Simulation summary

formula & symmetry & system & method & remark & result \\
\hline
Ga$_2$Al$_3$ZnCa$_3$ & P-62m & cell parameters taken from Ca$_3$ZnAl$_3$Sn$_2$ & optB88-vdW & - & density of electronic states g(E) within roughly 0.2 eV on either side of the Fermi level 0.499 states/eV per atom \\
NbTi$_2$N$_3$ & Immm & - & MS-B86bl & - & density of electronic states g(E) within roughly 0.2 eV on either side of the Fermi level 0.401 states/eV per atom \\
PbSi$_7$ & Cm & - & optB86b-vdW & - & density of electronic states g(E) within roughly 0.2 eV on either side of the Fermi level 0.040 states/eV per atom \\
MnFeCaP$_2$ & I-4m2 & - & PBEsol & - & density of electronic states g(E) within roughly 0.2 eV on either side of the Fermi level 0.899 states/eV per atom; G$_{Hill}$ 85.59 GPa; modulus of elasticity (Hill average) 201.3 GPa; C11 269.0 GPa; C12 68.58 GPa; C13 55.44 GPa \\
PbSi3Ge4 & R3m & -2.25% biaxial strain in the (0001) plane, other dimensions held & r2SCAN & - & density of electronic states g(E) within roughly 0.2 eV on either side of the Fermi level 0.144 states/eV per atom; elastic strain energy 12.61 meV atom⁻¹; average in-plane normal stress (+ tensile, − compressive) -3.989 GPa \\
AgCoTi$_4$ & P4/mmm & - & PBEsol & - & density of electronic states g(E) within roughly 0.2 eV on either side of the Fermi level 0.656 states/eV per atom; spin polarization near the Fermi level -0.45 %; G$_{Hill}$ 62.81 GPa; modulus of elasticity (Hill average) 163.9 GPa; C11 239.1 GPa; C12 76.52 GPa \\
PtRuHfMg & F-43m & - & LDA & - & density of electronic states g(E) within roughly 0.2 eV on either side of the Fermi level 0.149 states/eV per atom \\
HfTaN & Cmmm & - & r2SCAN+SOC & - & density of electronic states g(E) within roughly 0.2 eV on either side of the Fermi level 0.477 states/eV per atom \\
C40 VSi2 & P6222 & +2.4% uniaxial strain along [11-20] & LDA & - & density of electronic states g(E) within roughly 0.2 eV on either side of the Fermi level 0.572 states/eV per atom; elastic strain energy 7.892 meV atom⁻¹; tension-positive uniaxial stress 8.493 GPa \\
W2Mo4RuIr & Pmmm & - & PBEsol & - & density of electronic states g(E) within roughly 0.2 eV on either side of the Fermi level 1.090 states/eV per atom; G$_{Hill}$ 123.9 GPa; modulus of elasticity (Hill average) 328.1 GPa; Poisson's ratio (Voigt–Reuss–Hill average) 0.324; longitudinal acoustic velocity (polycrystalline average) 5.757 km/s; transverse elastic wave velocity in the polycrystal 2.940 km/s \\
WTa$_2$Ge$_6$ & C222 & - & r2SCAN & - & density of electronic states g(E) within roughly 0.2 eV on either side of the Fermi level 0.256 states/eV per atom \\
Ir$_3$Mo & P6$_3$/mmc & +1.2% (11-20) biaxial strain & MS2 & - & density of electronic states g(E) within roughly 0.2 eV on either side of the Fermi level 0.597 states/eV per atom \\
Au$_2$MgSc & P4/mmm & - & PBEsol & - & density of electronic states g(E) within roughly 0.2 eV on either side of the Fermi level 0.491 states/eV per atom; G$_{Hill}$ 34.82 GPa; modulus of elasticity (Hill average) 93.28 GPa; C11 122.6 GPa; C12 76.80 GPa; C13 88.46 GPa \\
Mo$_4$GeC$_2$Sb & P-6m2 & - & r2SCAN & - & density of electronic states g(E) within roughly 0.2 eV on either side of the Fermi level 0.520 states/eV per atom \\
Ga$_3$NiSc$_3$Si$_2$ & P-62m & - & r2SCAN-L & - & density of electronic states g(E) within roughly 0.2 eV on either side of the Fermi level 0.480 states/eV per atom \\
GaAuTiSc & P4mm & - & r2SCAN & - & density of electronic states g(E) within roughly 0.2 eV on either side of the Fermi level 0.835 states/eV per atom; average electron speed at the Fermi level 3.052 10⁵ m/s; free-carrier plasma energy averaged over all directions 3.865 eV; basal-plane Drude plasma energy ħω_p 4.144 eV; unscreened plasma frequency along c 3.238 eV; orientationally averaged ρλ figure of merit 12.24 10⁻¹⁶ Ω m² \\
NiSi$_2$ & Fm-3m & sheared by +4.5% between the [110] and [001] axes & LDA & - & density of electronic states g(E) within roughly 0.2 eV on either side of the Fermi level 0.305 states/eV per atom; average electron speed at the Fermi level 6.453 10⁵ m/s; elastic strain energy 6.673 meV atom⁻¹; shear stress τ 3.705 GPa \\
SnLa$_4$Se$_3$ & I4/mmm & uniaxially strained by +1.6% along [100] & r2SCAN+SOC & - & density of electronic states g(E) within roughly 0.2 eV on either side of the Fermi level 0.445 states/eV per atom \\
Au$_2$Pt & P-3m1 & - & r2SCAN+rVV10 & - & density of electronic states g(E) within roughly 0.2 eV on either side of the Fermi level 0.390 states/eV per atom; average electron speed at the Fermi level 8.553 10⁵ m/s \\
PdPt$_2$Y & P4/mmm & - & N12 & - & density of electronic states g(E) within roughly 0.2 eV on either side of the Fermi level 0.701 states/eV per atom; average electron speed at the Fermi level 3.863 10⁵ m/s \\
RuSc$_2$Mg$_3$ & P4/mmm & - & PBEsol & - & density of electronic states g(E) within roughly 0.2 eV on either side of the Fermi level 0.454 states/eV per atom; G$_{Hill}$ 33.31 GPa; modulus of elasticity (Hill average) 83.91 GPa; C11 141.9 GPa; C12 24.80 GPa; C13 43.05 GPa \\
Co$_5$Ag$_2$ & I4/mmm & - & PBEsol & - & density of electronic states g(E) within roughly 0.2 eV on either side of the Fermi level 1.115 states/eV per atom; spin polarization near the Fermi level -72.07 %; G$_{Hill}$ 62.26 GPa; modulus of elasticity (Hill average) 167.5 GPa; C11 284.9 GPa; C12 89.67 GPa \\
ScBiSe & I4/mmm & - & SOGGA11 & doubtful: the k-mesh, or the interpolation on it, may be too coarse & density of electronic states g(E) within roughly 0.2 eV on either side of the Fermi level 0.127 states/eV per atom \\
LiAgSrGe$_2$ & I-4m2 & - & PBEsol & - & density of electronic states g(E) within roughly 0.2 eV on either side of the Fermi level 0.335 states/eV per atom; G$_{Hill}$ 36.96 GPa; modulus of elasticity (Hill average) 91.01 GPa; C11 103.0 GPa; C12 22.39 GPa; C13 39.51 GPa \\
CuNiIrBa & R3m & - & mBEEF & - & density of electronic states g(E) within roughly 0.2 eV on either side of the Fermi level 0.599 states/eV per atom; average electron speed at the Fermi level 2.732 10⁵ m/s \\
YMg$_5$ & P4/mmm & - & HSE06 & - & density of electronic states g(E) within roughly 0.2 eV on either side of the Fermi level 0.399 states/eV per atom \\
Ga$_2$NSb & Cm & - & r2SCAN & - & density of electronic states g(E) within roughly 0.2 eV on either side of the Fermi level 0.177 states/eV per atom \\
FeZn5 & R32 & - & N12 & not the ground state & density of electronic states g(E) within roughly 0.2 eV on either side of the Fermi level 0.671 states/eV per atom; spin polarization near the Fermi level -53.25 %; maximum local spin moment 1.243 μ_B \\
Pb$_3$SnC$_2$Ge$_2$ & Pmm2 & -0.8% (001) biaxial strain & optB88-vdW & - & density of electronic states g(E) within roughly 0.2 eV on either side of the Fermi level 0.283 states/eV per atom \\
AgSc$_2$Cd & P4/mmm & cell parameters taken from CdY$_2$Ag & WC & - & density of electronic states g(E) within roughly 0.2 eV on either side of the Fermi level 1.096 states/eV per atom; average electron speed at the Fermi level 2.749 10⁵ m/s \\
AlTiRu & I4mm & - & LDA (VWN) & - & density of electronic states g(E) within roughly 0.2 eV on either side of the Fermi level 1.397 states/eV per atom; average electron speed at the Fermi level 1.600 10⁵ m/s; maximum local spin moment 0.003 μ_B \\
ordered Si$_{0.5}$Ge$_{0.25}$Sn$_{0.25}$ & P3m1 & -2% (10-10) biaxial strain & WC & - & density of electronic states g(E) within roughly 0.2 eV on either side of the Fermi level 0.140 states/eV per atom; elastic strain energy 8.811 meV atom⁻¹; average in-plane normal stress (+ tensile, − compressive) -2.964 GPa \\